optB88-vdW//r2SCAN+rVV10 gives the reaction MoOCl4 → MoOCl3* + Cl* at a full inhibitor layer of butylphosphonic acid (bound by BuPO3H2 → PC4H10O3* + ½ H2; 5.4 per nm²), less one molecule per cell, on bare W(110) (1.48 nm² cell) (remark: not checked against measurements; the adsorbed precursor is ionized, so this holds only at about one per cell; the inhibitors move aside, over an unknown barrier; the reference layer relaxed to a lower form) a surface reaction barrier starting from the adsorbed state of 1.23 eV.

rev-vdW-DF2//r2SCAN+rVV10 gives the etch step (*N)2(*NH)Si(NH2) + HF(g) + HF(g) → (*N)2(*NH)SiF + HF(g) + NH3(g) (HF replacing NH2, with a second HF as the proton's relay) on β-Si$_{3}$N$_{4}$(0001) terminated with 6.0 NH$_{2}$/nm² and 6.0 NH/nm² (periodic surface cell, 1.50 nm² in area) (remark: r2SCAN+rVV10 missed its lab check on barriers; a higher saddle may lie on the way; the saddle covers only a later part of the step) a forward barrier measured from an intermediate of 1.15 eV and an apparent activation barrier relative to the separated reactants of -0.43 eV.

RPBE//r2SCAN+rVV10 predicts that the reaction NH3(g) → NH2* + H* (dissociative adsorption; NH2 goes to the Ga atom and H to the N atom) at two bonded surface atoms (bare Ga and bare N) on clean Al0.5Ga0.5N(10-10) (1.27 nm² cell) (remark: r2SCAN+rVV10 missed its lab check on barriers; one random arrangement of the alloy; the adsorbed state is at another site) has a barrier height referenced to the adsorbed state of 1.13 eV.

optB88-vdW//r2SCAN+rVV10 predicts that the reaction [C6H5S]* + Ru(EtCp)2 → EtCp* + [C6H5S]Ru(EtCp) (Ru(EtCp)2 = bis(ethylcyclopentadienyl)ruthenium) at a full inhibitor layer of benzenethiol (bound by PhSH → C6H5S* + ½ H2; 2.8 per nm²), less one molecule per cell, on clean TiN(100) surface (1.78 nm² of surface per supercell) (remark: not checked against measurements; a lower path may exist; from a constrained structure, not a true saddle; its electronic state is in doubt) has a surface reaction barrier starting from the adsorbed state of 3.01 eV.

rev-vdW-DF2 on r2SCAN+rVV10 geometries gives the reaction Si-CH3 + HCl → Si-Cl + CH4 of one molecule with one Si-CH3 bond in hydrogenated amorphous silicon carbide (a-SiC:H, 42 at.% H, Si$_{40}$C$_{44}$H$_{60}$ cell) (at the bond with the lowest TS energy found) (remark: barely checked against measurements; the glass is a bond-switching model; probably about 0.2 eV too low, to judge by coupled cluster on molecules) a reaction barrier measured from the molecule's most stable state beside the bond of 0.86 eV.

r2SCAN+rVV10 gives the reaction O-H* + MoCl5 → O-MoCl4* + HCl at a full inhibitor layer of bis(dimethylamino)dimethylsilane (bound by SiMe2(NMe2)2 + H* → SiC4H12N* + C2H7N; 3.1 per nm²), less one molecule per cell, on a-Ta$_{2}$O$_{5}$ (4.7 OH/nm²) (1.27 nm² of surface per supercell) (remark: not checked against measurements; an unconfirmed saddle; one patch of a glass that a learned potential made; other bonds change too; the adsorbed precursor is ionized, so this holds only at about one per cell; the slab has a lower form) a surface reaction barrier starting from the adsorbed state of 0.30 eV.

RPBE//r2SCAN+rVV10 gives the etch step *AlF + HF(g) → *AlF-F + H (on 1 N) (HF splitting its H-F bond) on AlN(10-10) surface passivated with one fluorine atom on every top-layer aluminum and one hydrogen atom on every top-layer nitrogen (simulation box with 0.93 nm² in-plane area) (remark: not checked against measurements; a higher saddle may lie on the way; the saddle covers only a later part of the step) an E$_{act}$ (adsorbed reactants → TS) of 1.96 eV and a transition state energy E$_{TS}$ referenced to the free reactants of 1.81 eV.

HSE06-D3(BJ)//r2SCAN+rVV10 gives the ligand transfer F* + SnCl4 → Cl* + SnFCl3, which hands Cl to a top Al atom (originally bonded to 2 O and 2 F) on amorphous Al$_{2}$O$_{3}$ with 7.2 F/nm² (periodic surface cell, 1.11 nm² in area) (remark: r2SCAN+rVV10 missed its lab check on barriers; a higher saddle may lie on the way; a lower path may exist; one patch of a glass that a learned potential made; the surface is metastable, as it has a lower form) an E(TS) − E(adsorbed state) of 0.81 eV, an apparent activation barrier relative to the separated reactants of 0.02 eV, an E$_{TS}$ − E$_{products}$(ads) of 0.64 eV and an effective barrier including desorption, defined as the largest rise from any state to a later state of 1.34 eV.

HSE06-D3(BJ)//r2SCAN+rVV10 gives the etch step (*O)2Si(OH)2 + H2O(g) → (*O)Si(OH)3 + *OH (H2O breaking the Si-O back bond, with a neighbouring group of the surface as the proton's relay; once the site has reacted with 1 H2O) on a-SiO$_{2}$ (4.1 OH/nm²) (Si site with initial Si-O bond lengths of 1.62, 1.63, 1.63 and 1.64 Å, cleavage of the 1.64 Å bond, 1.45 nm² surface cell) (remark: r2SCAN+rVV10 missed its lab check on barriers; one patch of a glass that a learned potential made; one site of one small amorphous model; the surface is metastable, as it has a lower form) an E$_{act}$ (adsorbed reactants → TS) of 2.36 eV, a transition state energy E$_{TS}$ referenced to the free reactants of 1.63 eV and a backward activation energy E$_{a}$,b of 1.85 eV.

RPBE//r2SCAN+rVV10 gives the reaction O-Hf(NEtMe)3* → O-Hf(NEtMe)(NMeCHMe)* + HNEtMe (hydrogen transfer between ligands; following O-H* + Hf(NEtMe)4 → O-Hf(NEtMe)3* + HNEtMe; the grafted Hf is bonded to two O of the surface) on hydroxylated monoclinic HfO$_{2}$(-111) with 2.3 terminal and 2.3 bridging OH/nm² (slab model with a 1.31 nm² lateral cell) (remark: not checked against measurements) a ΔE‡ (from the start of the path) of 1.38 eV, a barrier for the back reaction of the adsorbed products of 0.43 eV and an energetic span of the reaction path, desorption included (largest rise from any state to a later one) of 1.45 eV.

ωB97M-V//r2SCAN+rVV10 gives the reaction H* + H* → H2(g) (recombinative desorption) at the two atoms of one dimer (Si-H and Ge-H) on otherwise Cl-saturated Si(001)(2×1) (slab model with a 2.36 nm² lateral cell) (remark: r2SCAN+rVV10 missed its lab check on barriers; a higher saddle may lie on the way; other bonds change too; the surface rearranged as it relaxed) an energy barrier of 2.50 eV and a barrier for the back reaction of the adsorbed products of 0.64 eV.

optB88-vdW//r2SCAN+rVV10 gives the reaction O-H* + butanal → O-(butanal·H)* on hydroxylated ZrO$_{2}$(-111) in the monoclinic phase, with 4.5 bridging OH/nm² (1.33 nm² of surface per supercell) (remark: r2SCAN+rVV10 missed its lab check on barriers; includes a rearrangement of the surface) a surface reaction barrier starting from the adsorbed state of 0.77 eV.

r2SCAN+rVV10 predicts that the ligand transfer F* + HCl → Cl* + HF, which hands Cl to a top Sc atom (originally bonded to 5 F) on ScF3(100) at its fivefold site (1.62 nm² cell) (remark: this method missed its lab check on barriers; a barrierless path may exist; a higher saddle may lie on the way; a lower path may exist; the saddle covers only a later part of the step; the saddle may be that of another motion) has a ΔE‡ relative to the initial state of 0.72 eV, an apparent activation barrier relative to the separated reactants of -0.29 eV and an effective barrier including desorption, defined as the largest rise from any state to a later state of 1.05 eV.

rev-vdW-DF2//r2SCAN+rVV10 predicts that the etch step (*Si)3SiF + F(g) → (*Si)2SiF2 + *Si• (F• breaking the Si-Si back bond) on Si(111), with one H on each top Si atom (1.15 nm² cell) (remark: r2SCAN+rVV10 missed its lab check on barriers; a barrierless path may exist; its electronic state is in doubt; semilocal DFT tends to lower or remove radicals' barriers; the etchant has already bound at the start; the saddle may be that of another motion) has a ΔE‡ relative to the initial state of 0.44 eV and an apparent activation barrier relative to the separated reactants of -3.07 eV.

r2SCAN+rVV10 gives the etch step *MoOCl + *Cl → MoOCl2(g) (the Mo is an adatom, and takes Cl from the terrace) on Mo(110) with 5.4 Cl per nm² on its terrace (1.12 nm² cell) (remark: not checked against measurements) a reaction barrier of 0.34 eV and an E$_{TS}$ − E$_{products}$(ads) of 0.11 eV.

RPBE//r2SCAN+rVV10 predicts that the reaction SiMe3(NMe2) → SiMe3* + NMe2* (dissociative adsorption) on bare rutile TiO2(110) (slab model with a 1.15 nm² lateral cell) (remark: r2SCAN+rVV10 missed its lab check on barriers; sensitive to the slab's thickness) has a barrier height referenced to the adsorbed state of 1.12 eV, a relative energy of the transition state (zero = separated reactants) of 1.92 eV, a ΔE‡_rev of 2.04 eV and a maximum uphill energy along the reaction pathway, from any state to any later one of 1.92 eV.

RPBE//r2SCAN+rVV10 gives the reaction C (second layer) + Ge (top layer) → C (top layer) + Ge (second layer) (direct exchange between the top two layers; the two bonded atoms swap places directly, with no adatom or vacancy to help) on H-terminated Ge(001)-(2×1) (slab model with a 2.56 nm² lateral cell) (remark: not checked against measurements; a structure isn't fully relaxed; the path was followed in a higher electronic state) an energy barrier of 2.63 eV, a ΔE‡_rev of 3.49 eV and a maximum uphill energy along the reaction pathway, from any state to any later one of 2.72 eV.

RPBE//r2SCAN+rVV10 predicts that the reaction C2H5* → H* + C2H4(g) (β-hydride elimination; the group's β H atom goes to the Si atom that bore the alkyl) at two bonded surface atoms (Si-C2H5 and C-H) on otherwise H-terminated 4H-SiC(11-20) (slab model with a 1.07 nm² lateral cell) (remark: not checked against measurements) has an energy barrier of 4.38 eV and a barrier for the back reaction of the adsorbed products of 3.49 eV.

RPBE//r2SCAN+rVV10 gives the reaction Sb (second layer) + Si (top layer) → Sb (top layer) + Si (second layer) (direct exchange between the top two layers; the two bonded atoms swap places directly, with no adatom or vacancy to help) on biaxially strained (−1.5%) clean Si(001)-(2×1) (slab model with a 2.29 nm² lateral cell) (remark: not checked against measurements) an energy barrier of 0.52 eV and a ΔE‡_rev of 1.75 eV.

HSE06-D3(BJ)//r2SCAN+rVV10 gives the ligand transfer F* + B(CH3)3 → CH3* + BF(CH3)2, which hands CH3 to a top Zn atom (originally bonded to 4 F and 1 O) on fluorinated (10-10) facet of wurtzite-phase ZnO carrying 11.9 F per square nanometre (periodic surface cell, 1.34 nm² in area) (remark: r2SCAN+rVV10 missed its lab check on barriers; the surface is metastable, as it has a lower form) an E(TS) − E(adsorbed state) of 0.64 eV, an apparent activation barrier relative to the separated reactants of 0.22 eV, an E$_{TS}$ − E$_{products}$(ads) of 0.76 eV and an effective barrier including desorption, defined as the largest rise from any state to a later state of 0.64 eV.

RPBE//r2SCAN+rVV10 gives the reaction H2(g) → H* + H* (dissociative adsorption; H goes to the Ga adatom and H to the Ga rest atom) at an adatom and the nearest rest atom (bare Ga and bare Ga) on GaN(0001)-(2×2)-Ga_ad, clean surface (slab model with a 1.05 nm² lateral cell) (remark: r2SCAN+rVV10 missed its lab check on barriers) a barrier height referenced to the adsorbed state of 0.39 eV, a relative energy of the transition state (zero = separated reactants) of 0.49 eV, a ΔE‡_rev of 1.29 eV and a maximum uphill energy along the reaction pathway, from any state to any later one of 0.49 eV.

rev-vdW-DF2//r2SCAN+rVV10 gives the reaction Ru(EtCp)2 → C14H17Ru* + H* (by C-H scission, on the surface's metal atoms; Ru(EtCp)2 = bis(ethylcyclopentadienyl)ruthenium) on (0001) face of ruthenium with atomic oxygen adsorbed in one of every four hcp hollows (2×2 periodicity) (1.01 nm² of surface per supercell) (remark: r2SCAN+rVV10 missed its lab check on barriers; crowded by its periodic images) a surface reaction barrier starting from the adsorbed state of 0.38 eV.

rev-vdW-DF2//r2SCAN+rVV10 predicts that the etch step SF6(g) → 3 F (each on 1 Rh) + SF3 (near the surface, with no covalent bond to it), where the SF3 is held as a cation (SF6 breaking its S-F bond) on clean Rh(111) (periodic surface cell, 0.99 nm² in area) (remark: not checked against measurements; its electronic state is in doubt; r2SCAN+rVV10's magnetism here may be an artefact) has an E(TS) − E(adsorbed state) of 0.28 eV, an apparent activation barrier relative to the separated reactants of 0.10 eV, an activation barrier in the reverse direction of 1.89 eV and an effective activation energy E$_{a}$,eff (largest uphill climb from any state to a later one) of 0.28 eV.

r2SCAN+rVV10 predicts that the reaction O-H* + GaMe3 → O-GaMe2* + CH4 (first ligand exchange) on hydroxylated beta-Ga$_{2}$O$_{3}$ (010) surface with 5.8 terminal and 5.8 bridging OH groups per square nanometre (slab model with a 1.37 nm² lateral cell) (remark: this method missed its lab check on barriers) has a barrier height referenced to the adsorbed state of 0.77 eV, a relative energy of the transition state (zero = separated reactants) of -0.34 eV, a barrier for the back reaction of the adsorbed products of 1.94 eV and an energetic span of the reaction path, desorption included (largest rise from any state to a later one) of 0.77 eV.

rev-vdW-DF2//r2SCAN+rVV10 gives the reaction Ru(tmm)(CO)3 → C7H5O3Ru* + H* (by C-H scission; Ru(tmm)(CO)3 = tricarbonyl(trimethylenemethane)ruthenium) on clean Ir(111) (1.02 nm² of surface per supercell) (remark: r2SCAN+rVV10 missed its lab check on barriers; the adsorbed molecule has a nearly broken bond) a surface reaction barrier starting from the adsorbed state of 0.70 eV.

HSE06-D3(BJ)//r2SCAN+rVV10 gives the reaction O-H* + Mo(NtBu)2(NMe2)2 → O-Mo(NtBu)(NHtBu)(NMe2)2* (Mo(NtBu)2(NMe2)2 = bis(tert-butylimido)bis(dimethylamido)molybdenum) on Mo native oxide, modeled as a-MoO$_{3}$ with 4.1 OH/nm² (1.46 nm² of surface per supercell) (remark: r2SCAN+rVV10 missed its lab check on barriers; a lower path may exist; an electron probably moves on adsorption; one patch of a glass that a learned potential made; the adsorbed molecule is an ion) a surface reaction barrier starting from the adsorbed state of 0.52 eV.

HSE06-D3(BJ)//r2SCAN+rVV10 predicts that the reaction SiCl4(g) → SiCl3* + Cl* (dissociative adsorption) at the two atoms of one dimer (bare Ge and bare Ge) on otherwise H-covered Ge(001)-2×1 (2.56 nm² cell) (remark: r2SCAN+rVV10 missed its lab check on barriers) has a barrier height referenced to the adsorbed state of 0.50 eV, a relative energy of the transition state (zero = separated reactants) of -0.11 eV, a ΔE‡_rev of 1.93 eV and a maximum uphill energy along the reaction pathway, from any state to any later one of 0.50 eV.

r2SCAN+rVV10 predicts that the etch step *Cu + *I → CuI(g) (the Cu is an adatom, and takes I from the terrace) on Cu(100) + 1.0 I nm⁻² (terrace) (periodic surface cell, 1.01 nm² in area) (remark: not checked against measurements; a higher saddle may lie on the way) has a reaction barrier of 0.20 eV, an E$_{TS}$ − E$_{products}$(ads) of 0.12 eV and an effective barrier including desorption, defined as the largest rise from any state to a later state of 3.65 eV.

r2SCAN+rVV10 predicts that the reaction Ga (adatom) + In (top layer) → Ga (top layer) + In (adatom) (an adatom's exchange into the top layer) on clean (10-10)-oriented InN surface (slab model with a 1.61 nm² lateral cell) (remark: not checked against measurements) has an energy barrier of 1.03 eV and a ΔE‡_rev of 2.05 eV.

r2SCAN+rVV10 predicts that the etch step SF6(g) → 3 F (each on 1 Ti) + SF3 (on 1 Si) (SF6 breaking its S-F bond) on bare C54-TiSi2(001) (periodic surface cell, 1.57 nm² in area) (remark: not checked against measurements; no saddle was found; the surface is metastable, as it has a lower form) has a ΔE‡ relative to the initial state of 0.00 eV.